Mo migration by the vacancy mechanism in Mo (Im-3m) (path: a nearest-neighbour hop) was studied in PBEsol (remark: this method missed its lab check), where its migration volume (positive if pressure raises the barrier) equals -0.1 Å^3, its dE_m/dε for in-plane biaxial strain, (110) plane (ε > 0 in tension, min. over orientations) equals -43 meV/%, its dE_m/dε for in-plane biaxial strain, (110) plane (ε > 0 in tension, max. over orientations) equals 46 meV/% and its strain derivative of the migration barrier for uniaxial stress along [100] (tensile strain positive) equals 1 meV/%.
Migration of the Ni(Rh)–V(Rh) pair in metallic rhodium (Fm-3m) (path: the lowest for long-range travel) was studied in PBEsol (remark: this method missed its lab check), where its migration volume (positive if pressure raises the barrier) equals 2.1 Å^3, its dE_m/dε for in-plane biaxial strain, (111) plane (ε > 0 in tension, min. over orientations) equals -69 meV/%, its dE_m/dε for in-plane biaxial strain, (111) plane (ε > 0 in tension, max. over orientations) equals -52 meV/%, its smallest signed change in migration barrier per unit tensile strain over all orientations, uniaxial stress along [100] equals -111 meV/% and its (∂E_m/∂ε)_max over orientations, uniaxial stress along [100], tension positive equals 33 meV/%.
N migration by the vacancy mechanism in monoclinic HfO2 (P21/c) (path: the lowest for long-range travel along one line, on O's site, paired with a vacancy of O, charge -1) was studied in PBEsol (remark: a rival form or path lies close; not checked against measurements), where its migration volume (positive if pressure raises the barrier) equals -2.2 Å^3, its slope of migration energy vs. tensile biaxial strain in the (001) plane equals 12 meV/% and its strain derivative of the migration barrier for uniaxial stress along [100] (tensile strain positive) equals 5 meV/%.
Si migration by the vacancy mechanism in C (Fd-3m) (path: the lowest for long-range travel, on C's site, paired with a vacancy of C, charge -2) was studied in HSE06 (remark: the same calculation in r2SCAN missed its lab check), where its migration volume (positive if pressure raises the barrier) equals 3.1 Å^3, its dE_m/dε for in-plane biaxial strain, (001) plane (ε > 0 in tension, min. over orientations) equals -303 meV/%, its dE_m/dε for in-plane biaxial strain, (001) plane (ε > 0 in tension, max. over orientations) equals -15 meV/%, its smallest signed change in migration barrier per unit tensile strain over all orientations, uniaxial stress along [110] equals -314 meV/% and its (∂E_m/∂ε)_max over orientations, uniaxial stress along [110], tension positive equals 298 meV/%.
Within r2SCAN, migration of the Ti(Au)–V(Au) pair in fcc gold (path: the lowest for long-range travel) (remark: the same calculation in PBEsol missed its lab check) is found to have a migration volume (positive if pressure raises the barrier) of 4.0 Å^3, a dE_m/dε for in-plane biaxial strain, (111) plane (ε > 0 in tension, min. over orientations) of -25 meV/%, a dE_m/dε for in-plane biaxial strain, (111) plane (ε > 0 in tension, max. over orientations) of -16 meV/%, a smallest signed change in migration barrier per unit tensile strain over all orientations, uniaxial stress along [100] of -59 meV/% and a (∂E_m/∂ε)_max over orientations, uniaxial stress along [100], tension positive of 26 meV/%.
Na(i) migration in zinc blende gallium(III) phosphide (path: the lowest for long-range travel, charge +1) was studied in PBEsol (remark: a rival form or path lies close; not checked against measurements), where its migration volume (positive if pressure raises the barrier) equals 4.8 Å^3, its slope of migration energy vs. tensile biaxial strain in the (001) plane equals -28 meV/%, its smallest signed change in migration barrier per unit tensile strain over all orientations, uniaxial stress along [110] equals -46 meV/% and its (∂E_m/∂ε)_max over orientations, uniaxial stress along [110], tension positive equals 18 meV/%.
Zr(i) migration in diamond-cubic germanium (path: the lowest for long-range travel, charge +2) was studied in r2SCAN (remark: this method missed its lab check), where its migration volume (positive if pressure raises the barrier) equals 12.0 Å^3, its slope of migration energy vs. tensile biaxial strain in the (001) plane equals -70 meV/%, its smallest signed change in migration barrier per unit tensile strain over all orientations, uniaxial stress along [110] equals -48 meV/% and its (∂E_m/∂ε)_max over orientations, uniaxial stress along [110], tension positive equals -21 meV/%.
Within PBEsol, migration of the F(O)–V(O) pair in θ-aluminium oxide (C2/m) (path: the lowest for long-range travel along one line, charge +3) (remark: the pair may not be bound; a rival form or path lies close; not checked against measurements) is found to have a migration volume (positive if pressure raises the barrier) of 1.4 Å^3, a slope of migration energy vs. tensile biaxial strain in the (001) plane of -19 meV/% and a strain derivative of the migration barrier for uniaxial stress along [100] (tensile strain positive) of 96 meV/%.
P migration by the vacancy mechanism in wurtzite GaN (P63mc) (path: the lowest for long-range travel, on N's site, paired with a vacancy of N, charge +1) was studied in r2SCAN (remark: a rival form or path lies close; a doubtful electronic state; not checked against measurements), where its migration volume (positive if pressure raises the barrier) equals 2.7 Å^3, its slope of migration energy vs. tensile biaxial strain in the (001) plane equals -124 meV/%, its smallest signed change in migration barrier per unit tensile strain over all orientations, uniaxial stress along [100] equals -103 meV/% and its (∂E_m/∂ε)_max over orientations, uniaxial stress along [100], tension positive equals 57 meV/%.
Migration of the Nb(Ti)–V(Ti) pair in C54 titanium disilicide (Fddd) (path: the lowest for long-range travel) was studied in PBEsol (remark: a rival form or path lies close; not checked against measurements), where its migration volume (positive if pressure raises the barrier) equals 8.7 Å^3, its slope of migration energy vs. tensile biaxial strain in the (001) plane equals -119 meV/% and its strain derivative of the migration barrier for uniaxial stress along [100] (tensile strain positive) equals -26 meV/%.
Within HSE06, Pd(i) migration in low quartz (silicon dioxide) (path: the lowest for long-range travel along one line, charge 0) (remark: a rival form or path lies close; not checked against measurements) is found to have a migration volume (positive if pressure raises the barrier) of 4.7 Å^3, a slope of migration energy vs. tensile biaxial strain in the (001) plane of -9 meV/%, a smallest signed change in migration barrier per unit tensile strain over all orientations, uniaxial stress along [100] of -13 meV/% and a (∂E_m/∂ε)_max over orientations, uniaxial stress along [100], tension positive of 0 meV/%.
Li(i) migration in diamond cubic elemental silicon (Fd-3m) (path: the lowest for long-range travel, charge +1) was studied in r2SCAN (remark: this method missed its lab check), where its migration volume (positive if pressure raises the barrier) equals 2.7 Å^3, its slope of migration energy vs. tensile biaxial strain in the (001) plane equals -21 meV/%, its smallest signed change in migration barrier per unit tensile strain over all orientations, uniaxial stress along [110] equals -22 meV/% and its (∂E_m/∂ε)_max over orientations, uniaxial stress along [110], tension positive equals 3 meV/%.